Cs2NaCmBr6 (Fm-3m)
functional: r2SCAN+rVV10
cesium 5p occupation number per atom: 6.0
band center ε_5p − E_VBM of occupied Cs states: -6.76 eV
Cm 6d orbital occupancy per atom: 1.8
Cm 5f orbital occupancy per atom: 7.1
mean energy of filled Cm 5f states referenced to the top of the valence band: -1.58 eV
bromine 4p occupation number per atom: 5.5

Ga1 Se8 Ti4 (F-43m)
functional: r2SCAN
gallium 4s occupation number per atom: 1.1
Ga 4s-band center vs. EF (occupied states): -8.06 eV
gallium 4p occupation number per atom: 1.7
titanium 3d occupation number per atom: 2.7
Ti 3d-band center vs. EF (occupied states): -2.60 eV
selenium 4p occupation number per atom: 4.6

Fe2 O4 Yb1 (C2/m)
functional: r2SCAN+U
oxygen 2p occupation number per atom: 5.1
O 2p-band center vs. EF (occupied states): -4.62 eV

Y3Ag2Ga (P-3m1)
functional: r2SCAN
gallium 4p occupation number per atom: 2.7
Ga 4p-band center vs. EF (occupied states): -1.89 eV